DFT results

| crystal | theory | carbon-silicon distance in the activated complex (bond being broken) [Å] | modulus of the imaginary harmonic frequency of the transition structure on a rigid slab [cm⁻¹] | net Bader charge of the adsorbate at the transition state [e] | E$_{ZPE}$(TS) − E$_{ZPE}$(IS) [eV] |
|---|---|---|---|---|---|
| surface reaction Si(CH3)(CHCH2)* → SiCH3* + CH2CH* on η2 CuAl(001) (Al/Cu termination, b < c < a setting) | rev-vdW-DF2 | 2.36 | 98 | -1.22 | -0.03 |
| elementary step SiClCH3* → CH3* + SiCl* on CoSi2(110) with mixed Co/Si termination | rev-vdW-DF2 | 2.43 | 187 | -0.13 | -0.02 |